Computed values

r2SCAN ΔSCF on r2SCAN+rVV10 geometries predicts that a surface Ga atom (bonded to 3 O, and to O of the adsorbate; 0.2 Å below the adsorbate-free surface's top heavy atom) beside intact adsorbed hexafluoroacetylacetone (enol) on bare β-Ga₂O₃ (010) surface (θ = 0.73 nm⁻²) (remark: its lab check passed, but had no case like this; the surface is metastable, as it has a lower form; at best metastable, as a reacted form is lower; a bond of the surface opens) has a ΔBE(Ga 2p3/2) vs. the substrate peak of 0.06 eV, an initial-state term of ΔEB(Ga 2p3/2) relative to the substrate line of 0.05 eV and a final-state relaxation term in BE(Ga 2p3/2) − BE(substrate Ga 2p3/2) of 0.01 eV.